Computed values

| crystal | symmetry | case | functional | remark | result |
|---|---|---|---|---|---|
| intermetallic Al2Cu | P-3m1 | (10-10) face, t_film = 7.5 Å | DFT (PBE) | - | density of states within about 0.2 eV of the Fermi level 0.341 states/eV per atom |
| CuBiSCl2 | Cmcm | (100) face, t_film = 4.0 Å | r²SCAN+D3(BJ) | doubtful: it includes the strain energy of another functional's geometry | surface energy 0.32 J/m2 |
| HfSnSe4 | P2/m | S substituting for Se (next to 2 Hf and 1 Sn), 1 in 16 | PET-OMat-S (machine-learned potential) | doubtful: it includes the strain energy of another functional's geometry | substitution energy -0.26 eV |
| Ba2ZrTiO6 (barium zirconium titanium oxide) | Fm-3m | neutral V_Ba, 30 atoms per supercell | r2SCAN meta-GGA | - | largest spin moment on one atom 0.183 μB |
| Sr2TiRuO6 (strontium titanium ruthenium oxide) | P4/mmm | N_O (next to 2 Ru), sublattice concentration 1/24 | TPSS | doubtful: it includes the strain energy of another functional's geometry | substitution energy 2.30 eV |
| theta-TaN | - | (11-20) face, t_film = 5.9 Å | PW91 | - | density of states within about 0.2 eV of the Fermi level 0.563 states/eV per atom |
| WMoO6 (tungsten molybdenum oxide) | Pmc21 | atomically thin sheet, layer number N = 1 | LAK | doubtful: it includes the strain energy of another functional's geometry | formation energy -2.22 eV/atom |
| MgZn5O6 (magnesium zinc oxide) | P31m | - | MACE-MPA-0 (machine-learned potential) | - | elastic constant C44 36.16 GPa |